crystal & system & functional & ⁶⁹Ga quadrupolar coupling constant C$_Q$ [MHz] & net unpaired spin inside the atomic Voronoi polyhedron [electrons] \\
\hline
hexagonal GaN & Al$_{Ga}$–Mn$_{Ga}$ center, charge +1, spin 3/2, about C1 symmetry, nucleus: Ga with 4 N at 1.93 to 1.95 Å, 3.24 Å from the atom with the most spin & PBEsol on HSE06 geometries & 7.73 & 0.018 \\